First-principles data

r²SCAN with HSE06 band edges run on monoclinic Sn(SeO3)2 (P21/c, #14), chlorine dopant on an oxygen site, Wyckoff position 4e at (0.08, 0.06, 0.74) finished: zero-phonon energy for hole capture at a centre of charge 0 = 2.58 eV, relaxation energy E_rel (hole capture, initial charge 0) = 1.44 eV, mean phonon energy ħω for hole capture at q = 0 = 41 meV, classical barrier for nonradiative hole capture in charge state 0 = 0.23 eV, free-to-bound emission peak (radiative hole capture, initial q = 0) = 1.14 eV, spectral width of the emission at T = 300 K (h⁺ capture, initial q = 0) = 0.70 eV
r²SCAN with HSE06 band edges run on orthorhombic BaNb2O6 (Pbam, #55), cobalt dopant on a niobium site finished: ZPL of the conduction-band-to-defect transition (initial charge state -1) = 2.38 eV, E_rel (e⁻ capture at q = -1) = 0.72 eV, ⟨ħω⟩ (e⁻ capture, initial q = -1) = 80 meV, lower bound to the Huang-Rhys S factor for electron capture at a centre in charge state -1 = 9.0, classical nonradiative multiphonon (NMP) barrier for electron capture in charge state -1 = 0.95 eV, luminescence band maximum for radiative capture of an electron by the defect with charge -1 = 1.66 eV
r²SCAN with HSE06 band edges run on rhombohedral BaZrO3 (R-3c, #167), barium vacancy finished: ZPL of the conduction-band-to-defect transition (initial charge state -1) = 4.06 eV, E_rel (e⁻ capture at q = -1) = 1.00 eV, ⟨ħω⟩ (e⁻ capture, initial q = -1) = 52 meV, lower bound to the Huang-Rhys S factor for electron capture at a centre in charge state -1 = 19.0, classical nonradiative multiphonon (NMP) barrier for electron capture in charge state -1 = 2.35 eV, luminescence band maximum for radiative capture of an electron by the defect with charge -1 = 3.06 eV
DFT-HSE06 run on monoclinic ZrMo2O8 (C2/m, #12), molybdenum-on-zirconium antisite defect finished: zero-phonon energy for hole capture at a centre of charge +1 = 2.43 eV, relaxation energy E_rel (hole capture, initial charge +1) = 0.80 eV, mean phonon energy ħω for hole capture at q = +1 = 106 meV, lower bound on the electron–phonon coupling strength (Huang–Rhys S) for hole capture at defect charge +1 = 7.6, classical barrier for nonradiative hole capture in charge state +1 = 0.83 eV, free-to-bound emission peak (radiative hole capture, initial q = +1) = 1.63 eV
r²SCAN with HSE06 band edges run on tetragonal Ba2ScO3F (I4mm, #107), scandium-on-barium antisite defect, position 2a, x/a = 0, y/b = 0, z/c = 0.28 finished: zero-phonon energy for hole capture at a centre of charge 0 = 4.15 eV, relaxation energy E_rel (hole capture, initial charge 0) = 1.03 eV, mean phonon energy ħω for hole capture at q = 0 = 50 meV, lower bound on the electron–phonon coupling strength (Huang–Rhys S) for hole capture at defect charge 0 = 20.6, classical barrier for nonradiative hole capture in charge state 0 = 2.35 eV, free-to-bound emission peak (radiative hole capture, initial q = 0) = 3.12 eV
r²SCAN+rVV10 with HSE06 band edges run on tetragonal Zn3BeTe4 (I-42m, #121), iron dopant on a zinc site, position 2a, x/a = 0, y/b = 0, z/c = 0 finished: zero-phonon energy for hole capture at a centre of charge -1 = 1.56 eV, relaxation energy E_rel (hole capture, initial charge -1) = 0.10 eV, free-to-bound emission peak (radiative hole capture, initial q = -1) = 1.45 eV, spectral width of the emission at T = 300 K (h⁺ capture, initial q = -1) = 0.17 eV
r²SCAN with HSE06 band edges run on cristobalite-type BAsO4, silicon dopant on an arsenic site (remark: further charges may be stable) finished: ZPL of the conduction-band-to-defect transition (initial charge state 0) = 4.47 eV, E_rel (e⁻ capture at q = 0) = 1.43 eV, ⟨ħω⟩ (e⁻ capture, initial q = 0) = 102 meV, lower bound to the Huang-Rhys S factor for electron capture at a centre in charge state 0 = 14.0, classical nonradiative multiphonon (NMP) barrier for electron capture in charge state 0 = 1.61 eV, luminescence band maximum for radiative capture of an electron by the defect with charge 0 = 3.03 eV
r²SCAN with HSE06 band edges run on Be2PN3 (Cmc21), C on N's site, site 4a at 0 0.35 0.86 finished: ZPL of the conduction-band-to-defect transition (initial charge state 0) = 4.45 eV, E_rel (e⁻ capture at q = 0) = 0.87 eV, ⟨ħω⟩ (e⁻ capture, initial q = 0) = 103 meV, lower bound to the Huang-Rhys S factor for electron capture at a centre in charge state 0 = 8.4, classical nonradiative multiphonon (NMP) barrier for electron capture in charge state 0 = 3.69 eV, luminescence band maximum for radiative capture of an electron by the defect with charge 0 = 3.58 eV
r²SCAN with HSE06 band edges run on orthorhombic TbErAg2Se4 (Cmm2, #35), zirconium dopant on a terbium site (remark: further charges may be stable) finished: zero-phonon energy for hole capture at a centre of charge 0 = 1.20 eV, relaxation energy E_rel (hole capture, initial charge 0) = 0.25 eV, mean phonon energy ħω for hole capture at q = 0 = 21 meV, lower bound on the electron–phonon coupling strength (Huang–Rhys S) for hole capture at defect charge 0 = 12.0, classical barrier for nonradiative hole capture in charge state 0 = 0.92 eV, free-to-bound emission peak (radiative hole capture, initial q = 0) = 0.95 eV
r²SCAN with HSE06 band edges run on tetragonal ordered Ba0.5Sr0.5AgTeF (P4mm, #99), tellurium vacancy, position 1a, x/a = 0, y/b = 0, z/c = 0.81 (remark: further charges may be stable) finished: ZPL of the conduction-band-to-defect transition (initial charge state +2) = 1.68 eV, E_rel (e⁻ capture at q = +2) = 1.07 eV, ⟨ħω⟩ (e⁻ capture, initial q = +2) = 6 meV, lower bound to the Huang-Rhys S factor for electron capture at a centre in charge state +2 = 170.4, classical nonradiative multiphonon (NMP) barrier for electron capture in charge state +2 = 0.09 eV, luminescence band maximum for radiative capture of an electron by the defect with charge +2 = 0.62 eV
DFT-HSE06 run on ZnCN2 (I-42d), Si on N's site (remark: further charges may be stable) finished: ZPL of the conduction-band-to-defect transition (initial charge state 0) = 2.07 eV, E_rel (e⁻ capture at q = 0) = 0.91 eV, ⟨ħω⟩ (e⁻ capture, initial q = 0) = 90 meV, classical nonradiative multiphonon (NMP) barrier for electron capture in charge state 0 = 0.37 eV, luminescence band maximum for radiative capture of an electron by the defect with charge 0 = 1.16 eV, full width at half maximum of the emission band at 300 K for electron capture at charge 0 = 0.69 eV
DFT-HSE06 run on anatase TiO2, copper in an interstitial position (remark: further charges may be stable) finished: ZPL of the conduction-band-to-defect transition (initial charge state +3) = 2.47 eV, E_rel (e⁻ capture at q = +3) = 1.13 eV, luminescence band maximum for radiative capture of an electron by the defect with charge +3 = 1.34 eV, full width at half maximum of the emission band at 300 K for electron capture at charge +3 = 0.74 eV
r²SCAN+rVV10 with HSE06 band edges run on tetragonal ordered AlSb0.5As0.5 (P-4m2, #115), oxygen dopant on an arsenic site (remark: further charges may be stable) finished: ZPL of the conduction-band-to-defect transition (initial charge state 0) = 0.73 eV, E_rel (e⁻ capture at q = 0) = 0.66 eV, ⟨ħω⟩ (e⁻ capture, initial q = 0) = 17 meV, lower bound to the Huang-Rhys S factor for electron capture at a centre in charge state 0 = 38.8, classical nonradiative multiphonon (NMP) barrier for electron capture in charge state 0 = 0.00 eV
r²SCAN with HSE06 band edges run on K7BaY2B15O30 (R32), Be on B's site, site 9d at 0.75 0 0 (remark: further charges may be stable) finished: ZPL of the conduction-band-to-defect transition (initial charge state 0) = 3.75 eV, E_rel (e⁻ capture at q = 0) = 1.94 eV, ⟨ħω⟩ (e⁻ capture, initial q = 0) = 89 meV, lower bound to the Huang-Rhys S factor for electron capture at a centre in charge state 0 = 21.9, classical nonradiative multiphonon (NMP) barrier for electron capture in charge state 0 = 0.43 eV, luminescence band maximum for radiative capture of an electron by the defect with charge 0 = 1.82 eV
r²SCAN+rVV10 with HSE06 band edges run on monoclinic Cu2HgSiTe3S (Cm, #8), silicon vacancy finished: zero-phonon energy for hole capture at a centre of charge +1 = 0.42 eV, relaxation energy E_rel (hole capture, initial charge +1) = 0.15 eV, mean phonon energy ħω for hole capture at q = +1 = 18 meV, lower bound on the electron–phonon coupling strength (Huang–Rhys S) for hole capture at defect charge +1 = 8.2, classical barrier for nonradiative hole capture in charge state +1 = 0.12 eV, free-to-bound emission peak (radiative hole capture, initial q = +1) = 0.27 eV
r²SCAN with HSE06 band edges run on scheelite-type LuVO4, vanadium interstitial finished: zero-phonon energy for hole capture at a centre of charge +2 = 2.11 eV, relaxation energy E_rel (hole capture, initial charge +2) = 0.61 eV, mean phonon energy ħω for hole capture at q = +2 = 64 meV, lower bound on the electron–phonon coupling strength (Huang–Rhys S) for hole capture at defect charge +2 = 9.6, classical barrier for nonradiative hole capture in charge state +2 = 0.91 eV, free-to-bound emission peak (radiative hole capture, initial q = +2) = 1.50 eV
r²SCAN with HSE06 band edges run on xenotime ErPO4, erbium interstitial finished: ZPL of the conduction-band-to-defect transition (initial charge state +2) = 4.41 eV, E_rel (e⁻ capture at q = +2) = 2.64 eV, ⟨ħω⟩ (e⁻ capture, initial q = +2) = 29 meV, classical nonradiative multiphonon (NMP) barrier for electron capture in charge state +2 = 0.30 eV, luminescence band maximum for radiative capture of an electron by the defect with charge +2 = 1.78 eV, full width at half maximum of the emission band at 300 K for electron capture at charge +2 = 0.91 eV
DFT-HSE06 run on zincite (ZnO), palladium dopant on a zinc site finished: ZPL of the conduction-band-to-defect transition (initial charge state +1) = 1.31 eV, E_rel (e⁻ capture at q = +1) = 0.77 eV, ⟨ħω⟩ (e⁻ capture, initial q = +1) = 64 meV, classical nonradiative multiphonon (NMP) barrier for electron capture in charge state +1 = 0.09 eV
r²SCAN with HSE06 band edges run on triclinic CaHfTi2O7 (P-1, #2), cobalt dopant on a hafnium site, Wyckoff position 2i (0.5, 0.76, 0.97) (remark: further charges may be stable) finished: ZPL of the conduction-band-to-defect transition (initial charge state -1) = 2.46 eV, E_rel (e⁻ capture at q = -1) = 1.05 eV, ⟨ħω⟩ (e⁻ capture, initial q = -1) = 62 meV, classical nonradiative multiphonon (NMP) barrier for electron capture in charge state -1 = 0.47 eV, luminescence band maximum for radiative capture of an electron by the defect with charge -1 = 1.41 eV, full width at half maximum of the emission band at 300 K for electron capture at charge -1 = 0.66 eV
DD-RSH-CAM run on β-Ga2O3 (C2/m), Mg on Ga's site, site 4i at 0.34 0 0.19 (remark: further charges may be stable) finished: ZPL of the conduction-band-to-defect transition (initial charge state 0) = 3.53 eV, E_rel (e⁻ capture at q = 0) = 1.52 eV, ⟨ħω⟩ (e⁻ capture, initial q = 0) = 53 meV, lower bound to the Huang-Rhys S factor for electron capture at a centre in charge state 0 = 28.9, classical nonradiative multiphonon (NMP) barrier for electron capture in charge state 0 = 0.66 eV, luminescence band maximum for radiative capture of an electron by the defect with charge 0 = 2.01 eV
DFT-HSE06 run on 3C-GaP, phosphorus-on-gallium antisite defect finished: ZPL of the conduction-band-to-defect transition (initial charge state +2) = 1.21 eV, E_rel (e⁻ capture at q = +2) = 0.30 eV, ⟨ħω⟩ (e⁻ capture, initial q = +2) = 33 meV, lower bound to the Huang-Rhys S factor for electron capture at a centre in charge state +2 = 8.9, classical nonradiative multiphonon (NMP) barrier for electron capture in charge state +2 = 0.71 eV, luminescence band maximum for radiative capture of an electron by the defect with charge +2 = 0.92 eV
r²SCAN with HSE06 band edges run on tetragonal Ca2Ge7O16 (P-4b2, #117), nitrogen dopant on an oxygen site, Wyckoff position 8i (0.07, 0.86, 0.34) finished: zero-phonon energy for hole capture at a centre of charge -1 = 2.61 eV, relaxation energy E_rel (hole capture, initial charge -1) = 1.25 eV, mean phonon energy ħω for hole capture at q = -1 = 60 meV, lower bound on the electron–phonon coupling strength (Huang–Rhys S) for hole capture at defect charge -1 = 20.9, classical barrier for nonradiative hole capture in charge state -1 = 0.38 eV, free-to-bound emission peak (radiative hole capture, initial q = -1) = 1.37 eV
r²SCAN with HSE06 band edges run on orthorhombic KSc2F7 (Cmmm, #65), fluorine interstitial finished: ZPL of the conduction-band-to-defect transition (initial charge state 0) = 6.20 eV, E_rel (e⁻ capture at q = 0) = 2.69 eV, luminescence band maximum for radiative capture of an electron by the defect with charge 0 = 3.50 eV, full width at half maximum of the emission band at 300 K for electron capture at charge 0 = 1.03 eV
r²SCAN+rVV10 with HSE06 band edges run on orthorhombic RbGe3As3 (Pnma, #62), selenium dopant on an arsenic site, 4c site (0.12, 0.25, 0.42) finished: zero-phonon energy for hole capture at a centre of charge -1 = 0.66 eV, relaxation energy E_rel (hole capture, initial charge -1) = 0.39 eV, mean phonon energy ħω for hole capture at q = -1 = 12 meV, lower bound on the electron–phonon coupling strength (Huang–Rhys S) for hole capture at defect charge -1 = 33.6, classical barrier for nonradiative hole capture in charge state -1 = 0.04 eV